{"compound": "Cl-doped Σ11 (113)[1-10] symmetric tilt grain boundary in fcc Rh", "system": "areal solute density 1/0.84 nm⁻²", "method": "RPBE", "remark": "the same calculation in r2SCAN missed its lab check", "E_seg at the most favorable segregation site, relative to a substitutional site in bulk Rh (negative if bound) [eV]": -0.74}